First-principles data

| compound | space group | method | result |
|---|---|---|---|
| NiO$_6$RuSr$_2$ | I4/m | r²SCAN+U | mean Bader basin volume (Sr) 15.5 Å³; mean Bader basin volume (Ni) 8.1 Å³; mean Bader basin volume (Ru) 9.1 Å³; mean Bader basin volume (O) 12.0 Å³ |
| Pb3Bi2Po2S4 | R-3m | r²SCAN+rVV10 | mean Bader basin volume (Pb) 24.6 Å³; mean Bader basin volume (Bi) 26.2 Å³; mean Bader basin volume (Po) 41.7 Å³; mean Bader basin volume (S) 28.0 Å³ |
| POBr$_3$ (phosphorus oxybromide) | Pnma | r²SCAN+rVV10 | mean Bader basin volume (P) 8.5 Å³; mean Bader basin volume (O) 19.0 Å³; mean Bader basin volume (Br) 36.2 Å³ |
| MnCrO$_4$ (manganese chromate) | Cmcm | r²SCAN+U | mean Bader basin volume (Mn) 9.3 Å³; mean Bader basin volume (Cr) 7.3 Å³; mean Bader basin volume (O) 14.8 Å³ |
| Pb$_5$S$_6$Sn | C2/m | r²SCAN+rVV10 | mean Bader basin volume (Pb) 24.3 Å³; mean Bader basin volume (Sn) 22.5 Å³; mean Bader basin volume (S) 27.8 Å³ |
| Mn2Si | P63/mmc | DFT (r2SCAN) | mean Bader basin volume (Mn) 11.3 Å³; mean Bader basin volume (Si) 15.2 Å³ |
| Ba$_3$CdTa$_2$O$_9$ (barium cadmium tantalate) | P$\bar{3}$m1 | DFT (r2SCAN) | mean Bader basin volume (Ba) 22.4 Å³; mean Bader basin volume (Cd) 13.1 Å³; mean Bader basin volume (Ta) 9.0 Å³; mean Bader basin volume (O) 13.3 Å³ |
| Ca2CrNbO6 | P21/c | r²SCAN+U | mean Bader basin volume (Ca) 11.4 Å³; mean Bader basin volume (Cr) 7.6 Å³; mean Bader basin volume (Nb) 8.7 Å³; mean Bader basin volume (O) 12.6 Å³ |
| CTe$_3$Ti$_3$ | P2$_1$/m | r²SCAN+rVV10 | mean Bader basin volume (Ti) 10.3 Å³; mean Bader basin volume (C) 15.2 Å³; mean Bader basin volume (Te) 32.3 Å³ |
| CoHfSi$_2$ | Immm | DFT (r2SCAN) | mean Bader basin volume (Hf) 13.0 Å³; mean Bader basin volume (Co) 12.2 Å³; mean Bader basin volume (Si) 14.8 Å³ |
| CrVW$_4$ | P4/mmm | DFT (r2SCAN) | mean Bader basin volume (V) 10.0 Å³; mean Bader basin volume (W) 16.8 Å³; mean Bader basin volume (Cr) 11.0 Å³ |
| alpha-potassium lutetium tungstate | - | DFT (r2SCAN) | mean Bader basin volume (K) 17.9 Å³; mean Bader basin volume (Lu) 11.7 Å³; mean Bader basin volume (W) 9.1 Å³; mean Bader basin volume (O) 13.3 Å³ |
| PuIBrCl | Imm2 | r²SCAN+rVV10 | mean Bader basin volume (Pu) 21.5 Å³; mean Bader basin volume (I) 49.9 Å³; mean Bader basin volume (Br) 39.7 Å³; mean Bader basin volume (Cl) 34.7 Å³ |
| C$_3$KN$_5$O$_4$ | P2$_1$/c | DFT (r2SCAN) | mean Bader basin volume (K) 20.4 Å³; mean Bader basin volume (C) 8.2 Å³; mean Bader basin volume (O) 16.2 Å³; mean Bader basin volume (N) 11.4 Å³ |
| Li4RuH6 | R-3c | DFT (r2SCAN) | mean Bader basin volume (Li) 3.6 Å³; mean Bader basin volume (Ru) 18.6 Å³; mean Bader basin volume (H) 10.1 Å³ |
| AsCHfTa | P$\bar{6}$m2 | DFT (r2SCAN) | mean Bader basin volume (Hf) 12.2 Å³; mean Bader basin volume (Ta) 12.9 Å³; mean Bader basin volume (C) 13.2 Å³; mean Bader basin volume (As) 21.2 Å³ |